| compound | space group | case | method | remark | result |
|---|---|---|---|---|---|
| wurtzite AlN | P63mc | Ge on Al's site next to Zn on Al's site, charge 0, atom: N with 1 Ge at 1.83 Å, 2 Al at 1.88 to 1.89 Å and 1 Zn at 2.06 Å, 1.8 Å from the defect | r2SCAN ΔSCF | such values missed their lab check | ΔEB(N 1s) relative to the perfect crystal 0.27 eV; N 1s BE shift due to initial-state effects, relative to the perfect lattice 0.54 eV; ΔEB(N 1s) due to final-state effects (vs. the pristine host) -0.27 eV |
| wurtzite GaN | P6_3mc | Mg_Ga–Si_Ga center, charge 0, atom: N with 1 Si at 1.74 Å, 2 Ga at 1.97 to 1.98 Å and 1 Mg at 2.09 Å, 1.7 Å from the defect | HSE06 ΔSCF on r2SCAN geometries | such values missed their lab check | ΔEB(N 1s) relative to the perfect crystal -0.04 eV |
| h-BN | P63/mmc | B on N's site next to B on N's site, at the measured lattice, charge 0, atom: N with 3 B at 1.39 to 1.42 Å, 2.5 Å from the defect | HSE06 ΔSCF on r2SCAN geometries | such values missed their lab check | ΔEB(N 1s) relative to the perfect crystal -0.77 eV |
| hydroxylated anatase TiO2(001), with 4.7 terminal OH per nm² | - | N atom (bonded to 2 C) of intact adsorbed 1,2,4-triazole, coverage 0.78 per nm² | HSE06 ΔSCF on r2SCAN+rVV10 geometries | not checked against measurements; the real surface's full reconstruction is left out | core-level N 1s binding-energy shift (relative to N bonded to 2 C in gaseous triazole) -0.25 eV |
| silanol-terminated SiO2 (α-cristobalite, (101) face) with 4.9 single ≡Si–OH sites per nm² | - | N atom (in C4H14HfN3; bonded to 2 C and Hf; one of 2 alike) of the adsorbed product of the step O-Hf(C5H5)(NMe2)2* + NH3 → O-Hf(NH2)(NMe2)2* + CpH (earlier: HfCp(NMe2)3 binds at O-H and loses NMe2 as HNMe2), adsorbate coverage of 0.61 per nm² | PBEsol ΔSCF on r2SCAN+rVV10 geometries | not checked against measurements; the product may have lower forms | N 1s CLS referenced to N bonded to 2 C and Hf in free CpHf(NMe2)3, average of 3 like atoms 0.13 eV |
| hydroxyl-terminated wurtzite ZnO(0001) with bridging OH at a surface density of 5.6 nm⁻² | - | N atom (in NH2; bonded to 2 H, and to 2 Zn of the surface) of the adsorbed product of the step OH* + NH3 → NH2* + H2O, adsorbate coverage of 0.92 per nm² | HSE06 ΔSCF on r2SCAN+rVV10 geometries | not checked against measurements; the slab has an unscreened polarization field; the product may have lower forms | N 1s core-level shift with respect to N bound to 3 H atoms in gaseous NH3 -4.24 eV |
| SiO2 on Si3N4 | - | N atom (bonded to 3 Si at 1.66 to 1.93 Å; 3.6 Å from the defect's centre; 4.0 Å into the amorphous Si3N4 from the other interface) at a Si dangling bond (backed by three N) with Sb in place of the Si (charge -2; 6.5 Å into the amorphous Si3N4 from the interface) in a stack | HSE06 ΔSCF | atoms' shifts narrowly missed their lab check; one small model of the interface; the defect has rebonded away from its first site | ΔBE(N 1s) vs. the interior mean of defect-free amorphous Si3N4 -2.42 eV |
| (111) surface of TiN with a full NH overlayer where the next nitrogen layer would lie | - | N atom (bonded to N and 3 Ti of the surface) of adsorbed atomic N, adsorbate coverage of 1.08 per nm² | r2SCAN ΔSCF on r2SCAN+rVV10 geometries | not checked against measurements; an idealized termination; a bond of the surface opens | N 1s BE shift from N with 3 bonded H neighbors in NH3 vapor (WF of the adsorbate-free surface added) -5.61 eV; initial-state N 1s binding energy shift (vs. N bound to 3 H in gaseous NH3, work function of the adsorbate-free surface added) -0.45 eV; final-state (FS) term of the N 1s CLS (ref. N bound to 3 H in NH3 gas, adsorbate-free surface WF added) -5.16 eV |